Calculations on Hg2MgZn3Se6 (space group No. 9) with PBE (remark: doubtful: it includes the strain energy of another functional's geometry) yield a configurational energy relative to the ordered P1 structure containing 50% unlike pairs of -0.811 meV/atom.
Calculations on wurtzite InN (space group P63mc) (+0.75% shear strain between [11-20] and [0001]) with PBEsol yield a strain energy of 0.143 meV/atom and a shear stress σs of 0.348 GPa.
With EAM (force field), we obtain for Mg7Ti (space group No. 187) (under biaxial strain of -0.75% in the (0001) plane) an atomic volume of 21.5 Å^3/atom.
Calculations on a nanosheet of SnSSe (uniaxial strain εyy = +2.25%, y in-plane and ⊥ shortest lattice vector) with PBE yield a length of lattice vector a of 3.769 Å, a lattice constant b of 13.38 Å, a mean NN distance of 2.655 Å, a separation of the outermost nuclei along the surface normal of 3.269 Å, a minimum first-shell distance around S of 2.615 Å and a longest S–neighbour distance in the first coordination sphere of 2.652 Å.